Computed values

crystal, symmetry, case, functional, remark, result
gas-phase reaction MoCl5 + HOSiH2OSiH2OH → Mo(OSiH2OSiH2OH)Cl4 + HCl, -, second reactant: a molecular model of a pair of neighbouring silanols; surface modeled: silica, PBE0-D3(BJ)//ωB97X-D3(BJ), "not checked against measurements; the new group bends back onto the metal, which a surface may not allow", reaction enthalpy ΔHr (298 K) -59.3 kJ mol⁻¹
gas-phase reaction SiH3Cl + NH3 → SiH3(NH2) + HCl, -, -, transition-state theory on CCSD(T)//PBE0-D3(BJ), not checked against measurements; the barrier from the reactants' complex may be much higher, decadic logarithm of the rate per molecule (s⁻¹) at T = 200 °C with 100 Pa of the co-reactant -4.3; decadic logarithm of the rate per molecule (s⁻¹) at T = 300 °C with 100 Pa of the co-reactant -3.1; decadic logarithm of the rate per molecule (s⁻¹) at T = 400 °C with 100 Pa of the co-reactant -2.2
amorphous SiO2 with 4.1 OH per nm², -, "reaction [CH3O3S]* + Hf(NMe2)4 → NMe2* + [CH3O3S]Hf(NMe2)3 (Hf(NMe2)4 = tetrakis(dimethylamido)hafnium) at a full inhibitor layer of methanesulfonic acid (bound by MeSO3H + OH* → CH3SO3* + H2O; 3.4 per nm²), less one molecule per cell,, 1.45 nm² cell, gas at 10 Pa", transition-state theory on rev-vdW-DF2//r²SCAN+rVV10, not checked against measurements; a higher saddle may lie on the way; an unconfirmed saddle; one patch of a glass that a learned potential made; the slab has a lower form; with estimated vibrations, decadic logarithm of the rate coefficient in s⁻¹ for reaction out of the adsorbed state at 250 °C 11.0
gas-phase dissociation ReO(OMe)⁺ → Re(OMe)⁺ + O, -, -, ωB97M-V//ωB97X-D3(BJ), not checked against measurements, energy of dissociation at 0 K 6.13 eV
"orthorhombic Pca2₁ HfO2 with Si on 6.25% of cation sites, the dopants ordered in consecutive neighbouring cation planes perpendicular to the polar phase's b axis", -, "Hf30Si2O64 supercell, zero stress", PBEsol, not checked against measurements, tr(ε∞)/3 5.04
corundum (aluminium oxide), -, "copper-for-aluminum substitution (Cu_Al), off-centre Cu configuration, q = -2, n_def = 1 × 10^20 cm^-3, phonon–electron scattering omitted, directional avg.", r²SCAN + T-matrix and Boltzmann transport, this method missed its lab check on dopants that give free carriers; may not be converged in the phonon mesh, "κL (300 K, defect mass perturbation only) 35.3 W/(m·K)"
the gas-phase dissociative electron attachment e⁻ + AlH(SiMe3) → Al(SiMe3)⁻ + H, -, -, ωB97M-V//ωB97X-D3(BJ), not checked against measurements, 0 K thermochemical threshold energy 1.76 eV
"Y-substituted Al0.67Sc0.33N in the layered hexagonal phase, kept flat, with Y at 2.08% cation-site occupancy", -, "zero external stress, random alloy modelled by one Al31Sc16YN48 SQS", HSE06 on r²SCAN+rVV10 geometries, this method missed its lab check, calculated electronic band gap (counting any defect levels) 2.58 eV
"slab model of the tetragonal Hf0.5Zr0.5O2 (001) surface (P42/nmc, free-standing, 6 cation layers)", -, "indexed with a = 3.6 Å, b = 3.6 Å, c = 5.2 Å, Hf and Zr on alternating planes, each surface with 1 × (2 F in place of one O) per 26 Å²", HSE06 on r²SCAN+rVV10 geometries, not checked against measurements, total energy of the corresponding bulk phase relative to the bulk m-phase (P21/c) 124.3 meV per cation
amorphous phase of In-Ga-Zn-O with 10:1:1 cation stoichiometry, -, "In atom (neighbours O at 2.06, 2.15, 2.20 and 2.23 Å; H at 1.93 Å; nearest metal Zn at 2.95 Å; 1.87 Å from the defect) at an O vacancy holding two H (charge +2; as one H on metal and a hydroxyl; the missing O was bonded to 3 In and 1 Zn; nearest metals In at 1.9 Å, In at 2.3 Å, Zn at 2.6 Å, In at 2.8 Å and In at 3.4 Å)", HSE06 ΔSCF on r²SCAN geometries, "not checked against measurements; a learned potential made the glass; without the cell's charged background, about 0.2 eV higher per unit of positive charge", In 3d binding energy relative to the average for indium in the defect-free film 0.21 eV
"a-SiBCN (8 at.% H, Si28B24N54C8H10 supercell)", -, "one H2 molecule, TS structure at one cell's bottleneck, ring: 8 Si, 3 B, 11 N, center to nearest atom of undisturbed glass: 1.91 Å, shortest contact: H–H 1.86 Å", r²SCAN+rVV10, "the glass is a bond-switching model; for the intact gas, which may also react with the glass", highest harmonic eigenfrequency of the guest with the glass immobilised 4340 1/cm; 2nd highest harmonic vibrational wavenumber of the guest in the rigid glass 760 1/cm; 3rd highest harmonic frequency from the guest-only partial Hessian 610 1/cm; harmonic vibrational frequency of the guest's 4th highest mode with the glass atoms frozen 470 1/cm; harmonic vibrational frequency of the guest's 5th highest mode with the glass atoms frozen 360 1/cm
a-In-Ga-O (cation ratio In:Ga = 2:1), -, "Ga atom (bonded to 5 O; to 4 O without the defect; 3.87 Å from the defect) at interstitial H (charge -1; as H on metal; nearest metals In at 1.8 Å, In at 2.2 Å, Ga at 2.3 Å, In at 2.6 Å and Ga at 3.5 Å)", HSE06 on r²SCAN geometries, such values missed their lab check; a learned potential made the glass; usually not the lowest form at this charge, C_Q(⁷¹Ga) 28.1 MHz
"O-deficient, Ca-doped monoclinic ZrO2 (P21/c), 6.25% of cation sites holding Ca and 3.12% of O sites empty for charge neutrality", -, "zero external stress, random alloy modelled by one Zr30Ca2O62 SQS", r²SCAN+rVV10, -, density ρ 5.580 g cm⁻³; effective infrared-active mode frequency 343 1/cm
fragmentation of adsorbed SiH3SiH into SiH3 and SiH adspecies on Si-terminated NbSi2(10-12), -, -, rev-vdW-DF2, this method missed its lab check, activation energy (Ea) relative to the adsorbed reactant state 0.53 eV
"SiI3OH(ads) on Si-terminated WSi2(112), tetragonal phase", -, -, detailed balance with unit sticking on optB88-vdW//rev-vdW-DF2, the same calculation in rev-vdW-DF2 missed its lab check on binding energies, log₁₀ of the desorption rate coefficient in s⁻¹ at 200 °C 9.1; log₁₀ of the desorption rate coefficient in s⁻¹ at 300 °C 10.6; log₁₀ of the desorption rate coefficient in s⁻¹ at 400 °C 11.6
β-Si3N4(0001) surface terminated with 6.0 OH nm⁻² and 6.0 NH nm⁻², -, "reaction RuCpEt(CO)2 → Ru(C5H5)Et(CO)* + CO (RuCpEt(CO)2 = dicarbonyl(cyclopentadienyl)(ethyl)ruthenium), 1.50 nm² supercell", r²SCAN+rVV10, not checked against measurements; the slab has a lower form, "energy of the adsorbed products relative to the separated reactants 1.09 eV; ΔE, separated reactants → separated products 1.18 eV; E_des of the gaseous product 0.09 eV"
reaction NiCp(NO)* + H* → Ni(NO)* + CpH* on Si-terminated NiSi2(111), -, -, rev-vdW-DF2, this method puts whole depositions too far uphill, ΔE of reaction with adsorbates at infinite separation -0.34 eV
Si-Ge bond breaking by F⁻(aq) in SiGe modeled as a Si(OH)3-GeH3 cluster, -, "3 additional explicit water molecules, 1 M etchant, associative mechanism", ωB97M-V/C-PCM//B3LYP-D4, this method missed its lab check, "G(reactant complex) − G(separated reactants) at 25 °C 4.2 kJ mol⁻¹; Gibbs free energy of the first transition state (Si-F bond formation) relative to the separated reactants at 25 °C 31.2 kJ mol⁻¹; relative Gibbs energy of intermediate 1 (adduct, 25 °C, separated reactants = 0) 20.8 kJ mol⁻¹; Gibbs energy of the Si–Ge cleavage transition state (TS2) at 25 °C measured from the reactants at infinite separation 19.9 kJ mol⁻¹; free energy of intermediate 2, with the bond cleaved and a new group on the centre, relative to the isolated reactants at 25 °C -11.8 kJ mol⁻¹; G_rel of the 3rd TS (H transfer, T = 25 °C, zero at separated reactants) 2.3 kJ mol⁻¹"
the gas-phase dissociative electron attachment e⁻ + HNsBu2 → NsBu2⁻ + H, -, parent molecule: di-sec-butylamine, ωB97M-V//ωB97X-D3(BJ), not checked against measurements, 0 K thermochemical threshold energy 3.09 eV
La2PI2, P-3m1, relaxed using the r2SCAN functional, PBEsol, "without dispersion, so weakly bound layers or chains may lie too far apart", ρ₀λ product along a (constant mean free path approximation) 25.5 ×10⁻¹⁶ Ω m²; ρ₀λ product along c (constant mean free path approximation) 1740 ×10⁻¹⁶ Ω m²; ρ0λ from the directionally averaged conductivity in the constant-mean-free-path approximation 38.0 ×10⁻¹⁶ Ω m²
single-atom Pt on a free-standing graphene monolayer with a 4-atom vacancy (central C + 3 first neighbours), -, "as-landed position, N_sheet = 68 with PBC", r²SCAN+rVV10, -, Φ (atom side) 4.51 eV
pristine W(110), -, "H2O adsorbed on a full inhibitor layer of butylphosphonic acid (bound by BuPO3H2 → PC4H10O3* + ½ H2; 5.4 per nm²), 1.48 nm² supercell", optB88-vdW//r²SCAN+rVV10, r2SCAN+rVV10 missed its lab check on layers' densities and losses, "molecular E_ads, negative for exothermic adsorption -0.17 eV"
monoclinic zirconium oxide, -, "vacancy-hydrogen pair (V_O–H_i), charge -2, spin 1/2, on the O site with 4 Zr at a mean 2.21 Å, about C1 symmetry, nucleus: Zr with 1 H at 2.07 Å and 6 O at 2.07 to 2.31 Å, 3.27 Å from the atom with the most spin", HSE06, "hardly checked against measurements for such a metal; much of the isotropic part may be the PAW potential's error; the isotropic part is numerically unsure by about 3 MHz; the orbital term is left out, and may be large; the isotropic part lacks core polarization", smallest-magnitude principal value of the ⁹¹Zr hyperfine tensor -0.47 MHz; zirconium-91 principal hyperfine coupling (intermediate in magnitude) -6.76 MHz; ⁹¹Zr principal hyperfine coupling constant of largest magnitude 9.20 MHz
self-trapped holes (a peroxide at charge +2) in amorphous In-Ga-Zn oxide (In:Ga:Zn = 1:3:6), -, "charge +2, as a peroxide ion, with O bonded to Zn at 1.94 Å, Zn at 1.96 Å, Zn at 2.22 Å, and O bonded to Zn at 1.94 Å, In at 2.43 Å", r2SCAN, a learned potential made the glass; the holes would rather be in the valence band, d(O–O) 1.523 Å; highest harmonic wavenumber of the defect with the host atoms frozen 792 1/cm; mean Bader charge on those oxygen atoms -0.70 e